Simulation summary

formula & system & functional & average Si–O bond distance for coordinated carboxy groups [Å] & mean Si–OH bond distance [Å] & average Si–OH₂ bond length [Å] & number of H-bonds donated to outer-shell waters & no. of H-bonds accepted from outer H₂O \\
\hline
[Si(C2H3O2)2(OH)2(H2O)] in water & trigonal bipyramidal, singlet, ligand bound by 2 carboxyl O; ligand, in any protonation state: acetate & B3LYP-D4/C-PCM with 12 explicit outer waters & 1.778 & 1.641 & 1.836 & 3 & 6 \\